Relaxed structures from a DFT study of Zr at the Σ13 (431)[-111] symmetric tilt grain boundary in fcc Cu

They can include metastable forms and reference structures, such as a clean host or a free molecule. Learned potentials proposed many of the starting structures, and made any amorphous part.

A periodic cell (203 Cu and 1 Zr atoms), relaxed in r2SCAN with the first 30 atoms held:
204
Lattice="8.2576 5.2632 0 -2.0644 10.5264 0 0 0 24.3957" pbc="T T T"
Cu -0.011 1.46 0
Cu 4.099 2.841 0
Cu 1.796 4.2 0
Cu 4.048 5.269 0
Cu 2.053 6.723 0
Cu -0.03 8.105 0
Cu 6.164 8.105 0
Cu 3.86 9.463 0
Cu -0.081 10.531 0
Cu 6.112 10.532 0
Cu 4.118 11.986 0
Cu 5.925 14.727 0
Cu 0.014 5.767 1.167
Cu 6.208 5.767 1.167
Cu 2.079 11.029 1.167
Cu 2.089 2.034 1.319
Cu 4.154 7.297 1.319
Cu 6.218 12.56 1.319
Cu -0.046 3.351 1.593
Cu 2.018 8.614 1.593
Cu 4.084 13.877 1.593
Cu -0.046 3.351 22.803
Cu 2.018 8.614 22.803
Cu 4.084 13.877 22.803
Cu 2.089 2.034 23.076
Cu 4.154 7.297 23.076
Cu 6.218 12.56 23.076
Cu 0.014 5.767 23.229
Cu 6.208 5.767 23.229
Cu 2.079 11.029 23.229
Cu 4.132 4.705 2.211
Cu 0.003 9.969 2.21
Cu 6.196 9.967 2.21
Cu 0.052 0.905 2.387
Cu 2.116 6.166 2.389
Cu 4.18 11.426 2.386
Cu 0.013 7.604 2.746
Cu 6.204 7.604 2.747
Cu 2.077 12.865 2.746
Cu 2.031 3.761 3.064
Cu 4.097 9.023 3.064
Cu 6.161 14.29 3.058
Cu 0.018 5.152 3.51
Cu 6.213 5.153 3.508
Cu 2.082 10.414 3.509
Cu 2.087 1.343 3.798
Cu 4.149 6.603 3.799
Cu 6.214 11.866 3.796
Cu 0.002 2.734 4.128
Cu 2.068 7.996 4.129
Cu 4.131 13.258 4.12
Cu 4.116 4.132 4.557
Cu -0.008 9.404 4.556
Cu 6.185 9.4 4.557
Cu 0.018 0.312 4.853
Cu 2.078 5.572 4.856
Cu 4.144 10.834 4.852
Cu 0.014 6.989 5.201
Cu 6.208 6.99 5.203
Cu 2.079 12.249 5.204
Cu 6.188 13.669 5.544
Cu 2.055 3.138 5.559
Cu 4.124 8.402 5.557
Cu 0 4.544 5.927
Cu 6.192 4.542 5.913
Cu 2.071 9.81 5.925
Cu 4.134 5.977 6.247
Cu 6.198 11.244 6.249
Cu 0.011 11.249 6.253
Cu 0.015 2.13 6.618
Cu 2.076 7.39 6.614
Cu 4.139 12.651 6.603
Cu 4.114 3.53 6.972
Cu 0 8.81 6.962
Cu 6.186 8.805 6.974
Cu 2.054 4.952 7.322
Cu 4.128 10.227 7.324
Cu 6.188 15.491 7.309
Cu 0.014 6.386 7.619
Cu 6.212 6.388 7.614
Cu 2.085 11.65 7.632
Cu 4.133 7.793 8.03
Cu 6.199 13.068 8.002
Cu 2.067 2.525 8.053
Cu 6.166 3.933 8.346
Cu -0.018 3.925 8.387
Cu 2.071 9.201 8.374
Cu 4.115 5.365 8.665
Cu -0.006 10.639 8.677
Cu 6.184 10.646 8.674
Cu 0.044 1.5 9.122
Cu 2.103 6.768 9.101
Cu 4.173 12.049 9.121
Cu 4.103 2.923 9.44
Cu 0.014 8.2 9.385
Cu 6.191 8.186 9.413
Cu 2.006 4.348 9.789
Cu 4.098 9.617 9.809
Cu 6.113 14.882 9.752
Cu 0.022 5.833 9.983
Cu 6.19 5.838 9.97
Cu 2.086 11.081 9.998
Cu 4.164 7.169 10.533
Cu 6.271 12.47 10.493
Cu 2.114 1.889 10.629
Cu 4.06 13.868 10.804
Cu -0.013 3.219 10.869
Cu 2.005 8.507 10.852
Cu 4.067 4.79 11.027
Cu -0.138 9.99 11.012
Cu 6.223 9.993 11.015
Cu 0.217 1.043 12.171
Cu 2.022 3.844 12.196
Cu 0.056 5.271 12.204
Cu 6.198 5.301 12.203
Cu 2.322 6.363 12.179
Cu -0.007 7.693 12.189
Cu 6.214 7.696 12.185
Cu 4.067 8.933 12.196
Cu 1.883 10.51 12.201
Zr 4.309 11.571 12.199
Cu 2.014 13.018 12.194
Cu 6.107 14.277 12.198
Cu 4.06 4.783 13.371
Cu -0.142 9.981 13.383
Cu 6.218 9.984 13.383
Cu -0.019 3.204 13.517
Cu 2.001 8.497 13.538
Cu 4.058 13.865 13.592
Cu 2.106 1.881 13.754
Cu 4.16 7.162 13.852
Cu 6.27 12.466 13.899
Cu 0.012 5.828 14.422
Cu 6.182 5.832 14.434
Cu 2.079 11.077 14.402
Cu 1.996 4.338 14.604
Cu 4.091 9.611 14.583
Cu 6.109 14.877 14.645
Cu 4.096 2.918 14.954
Cu 0.013 8.196 15.013
Cu 6.185 8.18 14.983
Cu 0.039 1.495 15.274
Cu 2.099 6.761 15.29
Cu 4.169 12.045 15.271
Cu 4.106 5.359 15.731
Cu -0.012 10.634 15.718
Cu 6.176 10.641 15.723
Cu -0.025 3.918 16.008
Cu 2.067 9.195 16.021
Cu 6.16 3.926 16.051
Cu 2.062 2.519 16.34
Cu 4.128 7.787 16.361
Cu 6.196 13.064 16.392
Cu 0.009 6.38 16.779
Cu 6.206 6.382 16.783
Cu 2.081 11.646 16.764
Cu 2.047 4.946 17.073
Cu 4.122 10.222 17.07
Cu 6.183 15.486 17.087
Cu 4.108 3.526 17.424
Cu -0.003 8.806 17.436
Cu 6.18 8.801 17.422
Cu 0.011 2.126 17.776
Cu 2.073 7.385 17.78
Cu 4.136 12.647 17.791
Cu 4.13 5.973 18.148
Cu 0.009 11.245 18.142
Cu 6.194 11.24 18.146
Cu -0.005 4.539 18.47
Cu 6.187 4.538 18.482
Cu 2.068 9.805 18.471
Cu 2.051 3.134 18.837
Cu 4.12 8.398 18.838
Cu 6.184 13.664 18.851
Cu 0.012 6.985 19.195
Cu 6.207 6.985 19.192
Cu 2.076 12.245 19.191
Cu 0.017 0.309 19.543
Cu 2.075 5.568 19.538
Cu 4.142 10.83 19.542
Cu 4.114 4.129 19.84
Cu -0.01 9.401 19.841
Cu 6.182 9.397 19.84
Cu 0 2.73 20.268
Cu 2.067 7.992 20.267
Cu 4.13 13.254 20.276
Cu 2.085 1.339 20.598
Cu 4.148 6.598 20.596
Cu 6.212 11.862 20.6
Cu 0.018 5.149 20.886
Cu 6.21 5.15 20.888
Cu 2.081 10.411 20.887
Cu 2.029 3.76 21.332
Cu 4.095 9.02 21.331
Cu 6.16 14.287 21.337
Cu 0.012 7.601 21.649
Cu 6.204 7.599 21.648
Cu 2.076 12.863 21.648
Cu 0.051 0.901 22.009
Cu 2.115 6.163 22.008
Cu 4.18 11.422 22.012
Cu 4.13 4.702 22.186
Cu 0.001 9.967 22.187
Cu 6.196 9.963 22.187

A periodic cell (203 Cu and 1 Zr atoms), relaxed in r2SCAN with the first 30 atoms held:
204
Lattice="8.2576 5.2632 0 -2.0644 10.5264 0 0 0 24.3957" pbc="T T T"
Cu -0.011 1.46 0
Cu 4.099 2.841 0
Cu 1.796 4.2 0
Cu 4.048 5.269 0
Cu 2.053 6.723 0
Cu -0.03 8.105 0
Cu 6.164 8.105 0
Cu 3.86 9.463 0
Cu -0.081 10.531 0
Cu 6.112 10.532 0
Cu 4.118 11.986 0
Cu 5.925 14.727 0
Cu 0.014 5.767 1.167
Cu 6.208 5.767 1.167
Cu 2.079 11.029 1.167
Cu 2.089 2.034 1.319
Cu 4.154 7.297 1.319
Cu 6.218 12.56 1.319
Cu -0.046 3.351 1.593
Cu 2.018 8.614 1.593
Cu 4.084 13.877 1.593
Cu -0.046 3.351 22.803
Cu 2.018 8.614 22.803
Cu 4.084 13.877 22.803
Cu 2.089 2.034 23.076
Cu 4.154 7.297 23.076
Cu 6.218 12.56 23.076
Cu 0.014 5.767 23.229
Cu 6.208 5.767 23.229
Cu 2.079 11.029 23.229
Cu 4.122 4.672 2.203
Cu -0.006 9.935 2.199
Cu 6.18 9.93 2.2
Cu 0.05 0.868 2.377
Cu 2.116 6.136 2.381
Cu 4.178 11.397 2.382
Cu 0.011 7.575 2.747
Cu 6.205 7.571 2.752
Cu 2.079 12.837 2.753
Cu 2.03 3.726 3.07
Cu 4.092 8.987 3.08
Cu 6.156 14.25 3.071
Cu 0.007 5.101 3.496
Cu 6.203 5.106 3.505
Cu 2.077 10.374 3.504
Cu 4.146 6.556 3.797
Cu 0.018 11.82 3.792
Cu 6.208 11.817 3.788
Cu 0.002 2.678 4.117
Cu 2.065 7.945 4.125
Cu 4.13 13.205 4.129
Cu -0.017 9.349 4.543
Cu 4.115 4.082 4.556
Cu 6.175 9.342 4.554
Cu 0.009 0.248 4.848
Cu 2.071 5.508 4.848
Cu 4.137 10.778 4.861
Cu 0.009 6.919 5.178
Cu 6.202 6.925 5.197
Cu 2.077 12.192 5.202
Cu 2.058 3.069 5.555
Cu 4.118 8.335 5.571
Cu 6.178 13.594 5.559
Cu -0.003 4.461 5.909
Cu 6.185 4.466 5.923
Cu 2.06 9.734 5.916
Cu 4.122 5.901 6.249
Cu 0.004 11.171 6.245
Cu 6.192 11.167 6.242
Cu 0.01 2.049 6.591
Cu 2.076 7.298 6.604
Cu 4.139 12.57 6.632
Cu -0.018 8.712 6.931
Cu 4.116 3.456 6.979
Cu 6.179 8.719 6.979
Cu 2.053 4.862 7.324
Cu 4.112 10.139 7.336
Cu 6.176 15.408 7.306
Cu 0.015 6.28 7.57
Cu 6.188 6.305 7.592
Cu 2.078 11.571 7.603
Cu 6.19 12.962 8.046
Cu 2.068 2.417 8.057
Cu 4.138 7.675 8.057
Cu 2.048 9.055 8.34
Cu -0.024 3.816 8.364
Cu 4.12 14.343 8.377
Cu 4.102 5.263 8.68
Cu -0.033 10.515 8.671
Cu 6.169 10.553 8.661
Cu -0.016 1.449 9.072
Cu 2.123 6.668 9.128
Cu 4.208 11.945 9.2
Cu 0.017 8.019 9.322
Cu 4.134 2.789 9.454
Cu 6.168 8.101 9.471
Cu 1.988 4.238 9.778
Cu 4.084 9.458 9.758
Cu 6.161 14.811 9.767
Cu -0.019 5.7 9.901
Cu 6.171 5.707 9.912
Cu 2.101 10.898 9.876
Cu 4.203 7.067 10.75
Cu 6.329 12.449 10.735
Cu -0.134 3.267 10.921
Cu 2.084 8.371 10.917
Cu 4.115 13.74 10.919
Zr 2.006 1.682 10.968
Cu 4.054 4.639 11.022
Cu 0.04 9.634 10.986
Cu 6.067 10.048 11.014
Cu -0.045 5.391 12.144
Cu 2.105 10.61 12.123
Cu 6.124 5.361 12.15
Cu 4.101 9.141 12.201
Cu 6.167 14.469 12.205
Cu 2.004 4.013 12.254
Cu 6.183 7.79 12.309
Cu 4.345 11.675 12.411
Cu 2.132 13.057 12.424
Cu 2.235 6.438 12.536
Cu 0.02 7.742 12.466
Cu -0.021 1.112 12.831
Cu -0.041 10.207 13.304
Cu 4.083 4.893 13.386
Cu 6.144 10.144 13.368
Cu -0.032 3.431 13.576
Cu 2.041 8.687 13.576
Cu 4.146 13.934 13.586
Cu 4.177 7.3 13.85
Cu 6.227 12.559 13.845
Cu 2.097 2.082 13.87
Cu 0.017 5.931 14.396
Cu 6.196 5.916 14.409
Cu 2.075 11.209 14.365
Cu 4.085 9.738 14.61
Cu 6.178 15.002 14.639
Cu 2.032 4.49 14.66
Cu 4.134 3.048 14.999
Cu -0.009 8.323 14.977
Cu 6.186 8.296 14.98
Cu 0.031 1.629 15.337
Cu 2.102 6.89 15.284
Cu 4.165 12.135 15.277
Cu 4.124 5.484 15.744
Cu 6.191 10.735 15.724
Cu 0.005 10.753 15.711
Cu -0.009 4.037 16.04
Cu 6.191 4.027 16.039
Cu 2.055 9.308 16.02
Cu 2.071 2.637 16.391
Cu 4.132 7.897 16.365
Cu 6.199 13.149 16.361
Cu 0.021 6.481 16.768
Cu 6.21 6.474 16.78
Cu 2.086 11.742 16.756
Cu 2.062 5.054 17.1
Cu 4.13 10.31 17.078
Cu 6.197 15.57 17.09
Cu 4.127 3.626 17.436
Cu -0.003 8.891 17.422
Cu 6.187 8.885 17.428
Cu 0.013 2.208 17.802
Cu 2.079 7.476 17.78
Cu 4.145 12.728 17.784
Cu 0.011 11.321 18.142
Cu 6.205 11.319 18.144
Cu 4.141 6.061 18.156
Cu 0.003 4.619 18.478
Cu 6.2 4.615 18.477
Cu 2.072 9.884 18.467
Cu 4.123 8.471 18.847
Cu 6.19 13.729 18.845
Cu 2.061 3.21 18.862
Cu 0.017 7.052 19.189
Cu 6.21 7.05 19.199
Cu 2.082 12.313 19.188
Cu 0.02 0.364 19.547
Cu 2.084 5.634 19.548
Cu 4.15 10.892 19.541
Cu 4.123 4.193 19.844
Cu -0.004 9.457 19.836
Cu 6.186 9.455 19.84
Cu 0.004 2.783 20.277
Cu 2.067 8.048 20.269
Cu 4.133 13.307 20.271
Cu 2.088 1.384 20.597
Cu 4.152 6.65 20.601
Cu 6.217 11.91 20.595
Cu 0.025 5.198 20.884
Cu 6.218 5.193 20.885
Cu 2.092 10.459 20.881
Cu 4.097 9.059 21.347
Cu 6.164 14.319 21.346
Cu 2.033 3.798 21.355
Cu 0.011 7.631 21.654
Cu 6.205 7.632 21.658
Cu 2.076 12.894 21.655
Cu 0.052 0.928 22.005
Cu 2.117 6.195 22.006
Cu 4.181 11.457 22.005
Cu 4.141 4.736 22.182
Cu 0.013 9.998 22.178
Cu 6.206 10 22.18

A periodic cell (203 Cu and 1 Zr atoms), relaxed in r2SCAN with the first 30 atoms held:
204
Lattice="8.2576 5.2632 0 -2.0644 10.5264 0 0 0 24.3957" pbc="T T T"
Cu -0.011 1.46 0
Cu 4.099 2.841 0
Cu 1.796 4.2 0
Cu 4.048 5.269 0
Cu 2.053 6.723 0
Cu -0.03 8.105 0
Cu 6.164 8.105 0
Cu 3.86 9.463 0
Cu -0.081 10.531 0
Cu 6.112 10.532 0
Cu 4.118 11.986 0
Cu 5.925 14.727 0
Cu 0.014 5.767 1.167
Cu 6.208 5.767 1.167
Cu 2.079 11.029 1.167
Cu 2.089 2.034 1.319
Cu 4.154 7.297 1.319
Cu 6.218 12.56 1.319
Cu -0.046 3.351 1.593
Cu 2.018 8.614 1.593
Cu 4.084 13.877 1.593
Cu -0.046 3.351 22.803
Cu 2.018 8.614 22.803
Cu 4.084 13.877 22.803
Cu 2.089 2.034 23.076
Cu 4.154 7.297 23.076
Cu 6.218 12.56 23.076
Cu 0.014 5.767 23.229
Cu 6.208 5.767 23.229
Cu 2.079 11.029 23.229
Cu 4.132 4.704 2.204
Cu 0.004 9.964 2.209
Cu 6.195 9.969 2.211
Cu 0.052 0.897 2.384
Cu 2.118 6.167 2.386
Cu 4.181 11.431 2.39
Cu 0.014 7.601 2.747
Cu 6.207 7.605 2.743
Cu 2.079 12.865 2.749
Cu 2.034 3.76 3.056
Cu 4.097 9.026 3.064
Cu 6.161 14.283 3.065
Cu 0.019 5.151 3.506
Cu 6.214 5.151 3.509
Cu 2.087 10.417 3.512
Cu 2.087 1.336 3.792
Cu 4.153 6.605 3.791
Cu 6.216 11.866 3.8
Cu 0.004 2.731 4.119
Cu 2.068 7.998 4.126
Cu 4.134 13.257 4.134
Cu 4.124 4.141 4.546
Cu -0.006 9.398 4.556
Cu 6.188 9.403 4.558
Cu 0.018 0.304 4.849
Cu 2.082 5.568 4.843
Cu 4.15 10.836 4.862
Cu 0.015 6.986 5.202
Cu 6.21 6.989 5.197
Cu 2.083 12.251 5.207
Cu 2.064 3.137 5.539
Cu 4.128 8.405 5.556
Cu 6.193 13.661 5.562
Cu 0.007 4.545 5.919
Cu 6.199 4.543 5.924
Cu 2.073 9.809 5.926
Cu 4.138 5.984 6.237
Cu 0.012 11.243 6.242
Cu 6.203 11.246 6.26
Cu 0.015 2.128 6.593
Cu 2.082 7.385 6.594
Cu 4.15 12.651 6.628
Cu 4.134 3.541 6.953
Cu -0.001 8.798 6.974
Cu 6.194 8.807 6.972
Cu 2.07 4.95 7.304
Cu 4.129 10.22 7.336
Cu 6.191 15.479 7.313
Cu 0.022 6.387 7.618
Cu 6.205 6.388 7.609
Cu 2.092 11.648 7.627
Cu 2.073 2.538 8.001
Cu 4.138 7.799 8.033
Cu 6.202 13.057 8.063
Cu -0.001 3.932 8.372
Cu 2.058 9.176 8.367
Cu 4.138 14.457 8.381
Cu 4.14 5.372 8.655
Cu -0.001 10.643 8.652
Cu 6.191 10.641 8.681
Cu 0.006 1.517 9.049
Cu 2.112 6.744 9.059
Cu 4.168 12.027 9.141
Cu 4.137 2.927 9.402
Cu 0.004 8.194 9.431
Cu 6.188 8.189 9.418
Cu 2.045 4.361 9.787
Cu 4.084 9.626 9.816
Cu 6.209 14.922 9.792
Cu 0.034 5.82 9.976
Cu 6.223 5.823 9.984
Cu 2.063 11.054 9.994
Cu 2.028 1.927 10.456
Cu 4.194 7.173 10.527
Cu 6.289 12.441 10.602
Cu -0.033 3.248 10.85
Cu 2.059 8.404 10.819
Cu 4.196 13.784 10.833
Cu 4.129 4.793 11.015
Cu 6.205 10.001 11.018
Cu 0.052 10.052 11.033
Cu 0.316 1.084 12.172
Cu 1.979 3.827 12.2
Cu 6.3 5.234 12.204
Cu 0.013 5.303 12.206
Cu 2.349 6.305 12.155
Cu 6.272 7.64 12.184
Cu 0.065 7.711 12.18
Cu 4.231 8.95 12.193
Cu 2.296 10.278 12.209
Cu 4.506 11.534 12.172
Zr 2.053 12.826 12.199
Cu 6.262 14.351 12.197
Cu 4.112 4.791 13.379
Cu 0.044 10.042 13.366
Cu 6.189 9.995 13.376
Cu -0.047 3.235 13.54
Cu 2.044 8.374 13.561
Cu 4.191 13.777 13.562
Cu 6.281 12.433 13.777
Cu 2.011 1.918 13.932
Cu 4.182 7.167 13.852
Cu 0.015 5.812 14.432
Cu 6.205 5.818 14.42
Cu 2.043 11.056 14.412
Cu 2.027 4.353 14.609
Cu 4.061 9.619 14.57
Cu 6.197 14.918 14.603
Cu 4.125 2.927 14.992
Cu -0.009 8.185 14.961
Cu 6.173 8.184 14.976
Cu 4.156 12.021 15.249
Cu -0.007 1.511 15.347
Cu 2.099 6.737 15.338
Cu 4.125 5.367 15.739
Cu -0.016 10.637 15.744
Cu 6.173 10.634 15.714
Cu -0.016 3.924 16.025
Cu 2.043 9.169 16.022
Cu 4.127 14.451 16.015
Cu 6.191 13.051 16.327
Cu 2.063 2.532 16.391
Cu 4.126 7.794 16.356
Cu 0.009 6.381 16.781
Cu 6.193 6.384 16.789
Cu 2.081 11.644 16.771
Cu 2.057 4.944 17.092
Cu 4.114 10.214 17.055
Cu 6.18 15.472 17.084
Cu 4.124 3.538 17.444
Cu -0.012 8.793 17.421
Cu 6.181 8.803 17.425
Cu 0.006 2.123 17.802
Cu 2.073 7.382 17.801
Cu 4.142 12.645 17.765
Cu 6.194 11.241 18.135
Cu 4.127 5.981 18.156
Cu 0.003 11.239 18.153
Cu -0.003 4.54 18.478
Cu 6.191 4.537 18.472
Cu 2.063 9.805 18.468
Cu 4.12 8.4 18.839
Cu 6.185 13.655 18.833
Cu 2.056 3.134 18.856
Cu 0.008 6.982 19.194
Cu 6.203 6.985 19.199
Cu 2.077 12.247 19.187
Cu 0.012 0.301 19.546
Cu 4.143 10.832 19.532
Cu 2.075 5.565 19.552
Cu -0.011 9.395 19.839
Cu 6.181 9.4 19.839
Cu 4.119 4.138 19.851
Cu 0 2.727 20.278
Cu 2.063 7.995 20.269
Cu 4.131 13.253 20.261
Cu 2.083 1.333 20.604
Cu 4.147 6.601 20.603
Cu 6.212 11.861 20.595
Cu 0.015 5.148 20.891
Cu 6.21 5.147 20.888
Cu 2.083 10.414 20.884
Cu 2.03 3.759 21.339
Cu 4.094 9.023 21.33
Cu 6.159 14.281 21.33
Cu 0.01 7.598 21.647
Cu 2.077 12.863 21.645
Cu 6.203 7.601 21.65
Cu 0.051 0.894 22.013
Cu 2.116 6.165 22.011
Cu 4.18 11.428 22.006
Cu 4.129 4.701 22.192
Cu 0.002 9.961 22.187
Cu 6.191 9.965 22.187

A periodic cell (204 Cu and 1 Zr atoms), relaxed in r2SCAN with the first 30 atoms held:
205
Lattice="8.2576 5.2632 0 -2.0644 10.5264 0 0 0 24.3957" pbc="T T T"
Cu -0.011 1.46 0
Cu 4.099 2.841 0
Cu 1.796 4.2 0
Cu 4.048 5.269 0
Cu 2.053 6.723 0
Cu -0.03 8.105 0
Cu 6.164 8.105 0
Cu 3.86 9.463 0
Cu -0.081 10.531 0
Cu 6.112 10.532 0
Cu 4.118 11.986 0
Cu 5.925 14.727 0
Cu 0.014 5.767 1.167
Cu 6.208 5.767 1.167
Cu 2.079 11.029 1.167
Cu 2.089 2.034 1.319
Cu 4.154 7.297 1.319
Cu 6.218 12.56 1.319
Cu -0.046 3.351 1.593
Cu 2.018 8.614 1.593
Cu 4.084 13.877 1.593
Cu -0.046 3.351 22.803
Cu 2.018 8.614 22.803
Cu 4.084 13.877 22.803
Cu 2.089 2.034 23.076
Cu 4.154 7.297 23.076
Cu 6.218 12.56 23.076
Cu 0.014 5.767 23.229
Cu 6.208 5.767 23.229
Cu 2.079 11.029 23.229
Cu 4.123 4.672 2.191
Cu -0.003 9.93 2.197
Cu 6.182 9.924 2.194
Cu 0.055 0.857 2.361
Cu 2.118 6.139 2.371
Cu 4.181 11.389 2.371
Cu 0.015 7.573 2.747
Cu 6.207 7.569 2.737
Cu 2.08 12.837 2.741
Cu 2.033 3.734 3.047
Cu 4.094 8.985 3.071
Cu 6.161 14.242 3.062
Cu 0.01 5.105 3.488
Cu 6.207 5.099 3.486
Cu 2.082 10.371 3.496
Cu 4.151 6.557 3.78
Cu 0.022 11.82 3.779
Cu 6.213 11.805 3.779
Cu 0.008 2.68 4.08
Cu 2.072 7.947 4.119
Cu 4.135 13.192 4.107
Cu 4.12 4.082 4.527
Cu -0.008 9.348 4.542
Cu 6.18 9.327 4.544
Cu 0.018 0.24 4.814
Cu 2.076 5.515 4.825
Cu 4.145 10.764 4.846
Cu 0.018 6.921 5.176
Cu 6.206 6.915 5.169
Cu 2.083 12.186 5.183
Cu 2.068 3.08 5.517
Cu 6.189 13.572 5.534
Cu 4.129 8.33 5.564
Cu 6.196 4.45 5.877
Cu -0.003 4.467 5.883
Cu 2.069 9.735 5.908
Cu 4.126 5.899 6.218
Cu 6.203 11.139 6.231
Cu 0.012 11.18 6.234
Cu 0.02 2.061 6.508
Cu 2.088 7.304 6.594
Cu 4.153 12.541 6.596
Cu 4.133 3.457 6.923
Cu -0.006 8.715 6.933
Cu 6.19 8.688 6.976
Cu 6.194 15.377 7.242
Cu 2.041 4.877 7.275
Cu 4.123 10.126 7.331
Cu 0.028 6.292 7.568
Cu 6.185 6.269 7.552
Cu 2.097 11.573 7.587
Cu 2.11 2.458 8.013
Cu 6.212 12.914 8.01
Cu 4.156 7.653 8.056
Cu -0.014 3.841 8.324
Cu 2.057 9.062 8.327
Cu 4.137 14.306 8.295
Cu 4.037 5.238 8.629
Cu -0.014 10.538 8.653
Cu 6.178 10.51 8.653
Cu 0.018 1.462 8.845
Cu 2.114 6.705 9.125
Cu 4.249 11.938 9.211
Cu 0.011 8.055 9.35
Cu 4.194 2.811 9.385
Cu 6.2 8.032 9.498
Cu 1.979 4.291 9.741
Cu 4.098 9.426 9.746
Cu 6.133 14.709 9.678
Cu 6.017 5.598 9.848
Cu -0.032 5.727 9.894
Cu 2.133 10.901 9.864
Cu 4.172 7.059 10.775
Cu 6.337 12.446 10.806
Cu -0.084 3.362 10.878
Cu 2.042 8.439 10.907
Cu 4.102 13.737 10.943
Zr 2.157 1.831 10.952
Cu 3.999 4.598 11.03
Cu 7.953 6.164 11.03
Cu -0.044 9.757 10.981
Cu 6.059 10.04 11.007
Cu -0.092 5.457 12.149
Cu 2.096 10.642 12.123
Cu 6.002 5.393 12.189
Cu 4.104 9.143 12.197
Cu 6.139 14.508 12.238
Cu 1.958 4.084 12.294
Cu 6.251 7.806 12.302
Cu 0.031 7.814 12.446
Cu 2.232 6.492 12.509
Cu 4.34 11.682 12.461
Cu 2.176 13.083 12.522
Cu 0.002 1.099 13.235
Cu -0.015 10.219 13.337
Cu 4.028 4.896 13.423
Cu 6.139 10.136 13.372
Cu -0.018 3.477 13.621
Cu 2.06 8.708 13.584
Cu 4.172 13.963 13.635
Cu 4.21 7.298 13.832
Cu 6.255 12.562 13.834
Cu 2.14 2.125 13.924
Cu 0.036 5.941 14.406
Cu 2.101 11.216 14.38
Cu 6.184 5.882 14.48
Cu 4.101 9.73 14.621
Cu 2.028 4.493 14.719
Cu 6.205 14.959 14.732
Cu 0.016 8.323 14.986
Cu 6.207 8.281 14.989
Cu 4.166 3.06 15.051
Cu 2.127 6.899 15.282
Cu 4.193 12.132 15.29
Cu 0.031 1.657 15.509
Cu 6.209 10.727 15.727
Cu 0.015 10.769 15.731
Cu 4.128 5.484 15.779
Cu 2.069 9.313 16.03
Cu 6.21 4.014 16.097
Cu -0.002 4.054 16.084
Cu 2.094 2.651 16.444
Cu 4.149 7.895 16.37
Cu 6.219 13.124 16.393
Cu 0.041 6.486 16.776
Cu 6.21 6.468 16.835
Cu 2.102 11.743 16.774
Cu 2.074 5.065 17.134
Cu 4.145 10.306 17.086
Cu 6.208 15.56 17.15
Cu 0.011 8.895 17.43
Cu 6.198 8.879 17.442
Cu 4.14 3.629 17.474
Cu 2.093 7.483 17.787
Cu 4.157 12.717 17.808
Cu 0.022 2.219 17.883
Cu 4.146 6.064 18.185
Cu 0.021 11.326 18.163
Cu 6.219 11.307 18.156
Cu 0.014 4.628 18.502
Cu 6.206 4.608 18.515
Cu 2.083 9.887 18.476
Cu 2.071 3.219 18.898
Cu 4.132 8.471 18.857
Cu 6.201 13.72 18.867
Cu 6.214 7.05 19.233
Cu 0.028 7.056 19.196
Cu 2.09 12.313 19.205
Cu 0.027 0.36 19.58
Cu 2.092 5.642 19.568
Cu 4.159 10.887 19.552
Cu 0.005 9.457 19.843
Cu 4.129 4.194 19.867
Cu 6.195 9.451 19.851
Cu 0.009 2.788 20.314
Cu 2.073 8.051 20.275
Cu 4.139 13.301 20.288
Cu 2.093 1.386 20.611
Cu 4.156 6.653 20.618
Cu 6.223 11.906 20.603
Cu 0.03 5.203 20.893
Cu 6.22 5.189 20.903
Cu 2.096 10.459 20.887
Cu 2.036 3.805 21.376
Cu 4.101 9.06 21.354
Cu 6.169 14.316 21.358
Cu 0.014 7.632 21.659
Cu 6.206 7.633 21.675
Cu 2.078 12.895 21.665
Cu 0.055 0.922 22.02
Cu 2.119 6.199 22.014
Cu 4.184 11.453 22.011
Cu 4.141 4.735 22.192
Cu 0.017 9.996 22.183
Cu 6.208 10 22.184
